Simulation summary

ZnSn3O4 (R3m, no. 160)
functional: LDA
m_e*: 0.68 m0

InSc3Al2N6 (P3m1), on the lattice of InGa3Al2N6
functional: PBE
m_e*: 0.42 m0

ordered AlP0.2As0.4Sb0.4 (Cm, no. 8)
functional: PBE
m_e*: 0.37 m0

NbAgO2S (Ima2, no. 46)
functional: RPBE
m_e*: 1.70 m0

AlGa6P3As4 (R3m, no. 160), ε_[11-20] = -1.5%, uniaxial
functional: PBEsol
m_e*: 0.14 m0

ordered Sn0.25Si0.75O2 (P3, no. 143), biaxially strained by +1.5% in the (0001) plane
functional: PBEsol
m_e*: 0.76 m0

KLaTi2O6 (P4/mmm), -0.8% biaxial strain in the (001) plane
functional: PBE
remark: doubtful
m_e*: 0.63 m0

Sc2PbHfO6 (Pmn21)
functional: PBE
m_e*: 2.80 m0

ordered K0.5Li0.5NbO3 (R3m, no. 160), +1.6% (0001) biaxial strain, out-of-plane dimension fixed
functional: r2SCAN
m_e*: 1.84 m0

HfTi2Sr3O9 (P4/mmm, no. 123)
functional: PBE
m_e*: 0.65 m0

ScB7N8 (Cmm2)
functional: PBE+D3(BJ)
m_e*: 0.73 m0

Cd3ZnSSe3 (Cm), +1% biaxial strain in the (001) plane
functional: PBEsol
m_e*: 0.07 m0